Calculated properties

Compound; Theory; Remark; Thermodynamic energy threshold E_thr at 0 K [eV]
electron-impact cracking of Co(CF3)(CO)4 gas to Co(CF3)(CO)3⁺ + CO + 2e⁻; PBE0-D3(BJ)//ωB97X-D3(BJ); "not checked against measurements; the double hybrid and the other functionals disagree"; 9.20